r2SCAN+rVV10+SOC predicts that Pb2CdSeTe2 [P3m1] (remark: doubtful) has an electron effective mass of 0.18 m_e.